First-principles data

When 1T-SnSe2 (No. 164) (carriers: holes) is calculated with PBEsol, with the gap widened to HSE06's, the ε_∞ (scissor-corrected to the HSE06 gap) is 11.4 and the static permittivity ε_s (HSE06-corrected band gap) is 21.0.
When orthorhombic SmPN2 (No. 59) is calculated with PBEsol, with the gap widened to HSE06's (remark: 4f levels left out), the ε_∞ (scissor-corrected to the HSE06 gap) is 5.5 and the static permittivity ε_s (HSE06-corrected band gap) is 14.1.
When spinel MgGa2O4 (No. 227) (carriers: electrons) is calculated with PBEsol, with the gap widened to HSE06's, the ε_∞ (scissor-corrected to the HSE06 gap) is 3.4 and the static permittivity ε_s (HSE06-corrected band gap) is 9.8.
We ran PBEsol, with the gap widened to HSE06's on monoclinic Ga2O3 (carriers: electrons) and found that its ε_∞ (scissor-corrected to the HSE06 gap) is 3.6 and its static permittivity ε_s (HSE06-corrected band gap) is 11.4.
When orthorhombic SiC (No. 55) (carriers: holes) is calculated with PBEsol, with the gap widened to HSE06's, the ε_∞ (scissor-corrected to the HSE06 gap) is 6.3 and the static permittivity ε_s (HSE06-corrected band gap) is 9.9.
When rhombohedral SrZnOTe (No. 160) (carriers: holes) is calculated with PBEsol, with the gap widened to HSE06's, the ε_∞ (scissor-corrected to the HSE06 gap) is 5.4 and the static permittivity ε_s (HSE06-corrected band gap) is 11.1.
We ran PBEsol, with the gap widened to HSE06's on cubic Ba2AuBi (No. 225) (carriers: holes) and found that its ε_∞ (scissor-corrected to the HSE06 gap) is 19.8 and its static permittivity ε_s (HSE06-corrected band gap) is 35.4.
We ran PBEsol, with the gap widened to HSE06's on cubic AlSb (No. 216) (carriers: electrons) and found that its ε_∞ (scissor-corrected to the HSE06 gap) is 10.5 and its static permittivity ε_s (HSE06-corrected band gap) is 11.8.
When rhombohedral SnGeO3 (No. 148) (carriers: holes) is calculated with PBEsol, with the gap widened to HSE06's, the ε_∞ (scissor-corrected to the HSE06 gap) is 4.1 and the static permittivity ε_s (HSE06-corrected band gap) is 9.3.
When tetragonal Zn4SiO6 (No. 82) (carriers: electrons) is calculated with PBEsol, with the gap widened to HSE06's, the ε_∞ (scissor-corrected to the HSE06 gap) is 3.5 and the static permittivity ε_s (HSE06-corrected band gap) is 10.7.
When tetragonal ZnBeS2 (No. 122) (carriers: both) is calculated with PBEsol, with the gap widened to HSE06's, the ε_∞ (scissor-corrected to the HSE06 gap) is 5.1 and the static permittivity ε_s (HSE06-corrected band gap) is 7.8.
When Ag2InAlSe4 (I-4) (carriers: electrons) is calculated with PBEsol, with the gap widened to HSE06's, the ε_∞ (scissor-corrected to the HSE06 gap) is 6.7 and the static permittivity ε_s (HSE06-corrected band gap) is 9.7.
When hexagonal WTeSe (No. 187) (carriers: holes) is calculated with PBEsol, with the gap widened to HSE06's, the ε_∞ (scissor-corrected to the HSE06 gap) is 14.7 and the static permittivity ε_s (HSE06-corrected band gap) is 15.3.
When GeSi (R-3m) is calculated with PBEsol, with the gap widened to HSE06's, the ε_∞ (scissor-corrected to the HSE06 gap) is 13.1 and the static permittivity ε_s (HSE06-corrected band gap) is 13.1.
We ran PBEsol, with the gap widened to HSE06's on ZnSiSb2 (I-42d) (carriers: electrons) and found that its ε_∞ (scissor-corrected to the HSE06 gap) is 13.9 and its static permittivity ε_s (HSE06-corrected band gap) is 14.7.
When hexagonal Ga2AlP3 (No. 186) (carriers: holes) is calculated with PBEsol, with the gap widened to HSE06's, the ε_∞ (scissor-corrected to the HSE06 gap) is 9.0 and the static permittivity ε_s (HSE06-corrected band gap) is 11.2.
We ran PBEsol, with the gap widened to HSE06's on LiTaIrIn (F-43m) (carriers: holes) and found that its ε_∞ (scissor-corrected to the HSE06 gap) is 17.3 and its static permittivity ε_s (HSE06-corrected band gap) is 30.9.
When zinc-blende GaP (F-43m) (carriers: holes) is calculated with PBEsol, with the gap widened to HSE06's, the ε_∞ (scissor-corrected to the HSE06 gap) is 9.5 and the static permittivity ε_s (HSE06-corrected band gap) is 11.5.
We ran PBEsol, with the gap widened to HSE06's on HgCd2BeTe4 (Pmm2) (carriers: holes) and found that its ε_∞ (scissor-corrected to the HSE06 gap) is 8.3 and its static permittivity ε_s (HSE06-corrected band gap) is 12.1.
We ran PBEsol, with the gap widened to HSE06's on trigonal Be4GeO6 (No. 143) (carriers: electrons) and found that its ε_∞ (scissor-corrected to the HSE06 gap) is 2.9 and its static permittivity ε_s (HSE06-corrected band gap) is 7.7.
We ran PBEsol, with the gap widened to HSE06's on tetragonal Be2Si2C3 (No. 119) (carriers: electrons) and found that its ε_∞ (scissor-corrected to the HSE06 gap) is 6.7 and its static permittivity ε_s (HSE06-corrected band gap) is 12.4.
When orthorhombic Be2AsN3 (No. 44) (carriers: holes) is calculated with PBEsol, with the gap widened to HSE06's, the ε_∞ (scissor-corrected to the HSE06 gap) is 4.6 and the static permittivity ε_s (HSE06-corrected band gap) is 8.9.
We ran PBEsol, with the gap widened to HSE06's on half-Heusler TiCoSb (carriers: holes) and found that its ε_∞ (scissor-corrected to the HSE06 gap) is 18.3 and its static permittivity ε_s (HSE06-corrected band gap) is 30.1.
We ran PBEsol, with the gap widened to HSE06's on tetragonal CuAlTe2 (No. 115) (carriers: electrons) and found that its ε_∞ (scissor-corrected to the HSE06 gap) is 8.2 and its static permittivity ε_s (HSE06-corrected band gap) is 9.8.